Calculated properties

Compound  Space group  Theory  Result
BaSi2O5  Pnma  HSE  theoretical E<sub>g</sub>^dir 6.78 eV; theoretical fundamental gap including spin–orbit effects 6.59 eV
Y<sub>6</sub>TcO<sub>12</sub>  R-3, No. 148  HSE  theoretical E<sub>g</sub>^dir 1.64 eV
CaCo<sub>2</sub>O<sub>2</sub>(PO<sub>4</sub>)<sub>2</sub>  Fddd, No. 70  HSE  theoretical E<sub>g</sub>^dir 1.54 eV
C<sub>16</sub>H<sub>18</sub>Se<sub>2</sub>  P-1, No. 2  HSE  theoretical E<sub>g</sub>^dir 3.75 eV; theoretical fundamental gap including spin–orbit effects 3.66 eV
C<sub>15</sub>H<sub>10</sub>N<sub>2</sub>O  P-1, No. 2  HSE  theoretical E<sub>g</sub>^dir 3.92 eV; theoretical fundamental gap including spin–orbit effects 3.88 eV
C5H3ClCuN2O2  Pbcm  r2SCAN+rVV10  theoretical E<sub>g</sub>^dir 0.76 eV
Cu<sub>2</sub>P<sub>3</sub>O<sub>10</sub>  P2<sub>1</sub>/m, No. 11  HSE  theoretical E<sub>g</sub>^dir 0.19 eV
NaAg2AlF8  C2/m  r²SCAN  theoretical E<sub>g</sub>^dir 1.19 eV
SrAg<sub>5</sub>F<sub>8</sub>  I-4m2, No. 119  HSE  theoretical E<sub>g</sub>^dir 1.02 eV
Bi<sub>5</sub>Al<sub>3</sub>Br<sub>12</sub>  R-3c, No. 167  HSE  theoretical E<sub>g</sub>^dir 2.21 eV; theoretical fundamental gap including spin–orbit effects 1.83 eV; theoretical lowest direct bandgap including spin-orbit interaction 1.83 eV
Y<sub>3</sub>NbO<sub>7</sub>  C222<sub>1</sub>, No. 20  HSE  theoretical E<sub>g</sub>^dir 4.66 eV; theoretical fundamental gap including spin–orbit effects 4.41 eV
C<sub>13</sub>H<sub>20</sub>O<sub>4</sub>  C2, No. 5  r2SCAN+rVV10  theoretical E<sub>g</sub>^dir 5.28 eV